crystal	symmetry	functional	phonon-limited resistivity at 300 K along the most conductive direction (r2SCAN) [μΩ·cm]
V$_8$GaC$_4$	C2/m, No. 12	r²SCAN	67.43